| Compound | Symmetry | System | Theory | Adsorption energy of N by a learned potential, on a structure that it relaxed and DFT didn't [eV] | Adsorption energy of O by a learned potential, on a structure that it relaxed and DFT didn't [eV] | Adsorption energy of N less that of O by a learned potential, on a structure that it relaxed and DFT didn't [eV] |
|---|---|---|---|---|---|---|
| Mo2NiP | #12 | (001) face, slab: large | learned potential, on a structure that it relaxed and DFT didn't | -1.77 | -1.76 | -0.01 |